Computed values

TaCl5·(CH3)3CNH2 adduct preceding gas-phase protolysis to Ta((CH3)3CNH)Cl4 and HCl, multiplicity: singlet | ωB97X-D3(BJ) | entropy at 298 K and 1 bar relative to the separated reactants: -180.3 J/(mol K) | total Hirshfeld charge on the first reactant's atoms: -0.23 e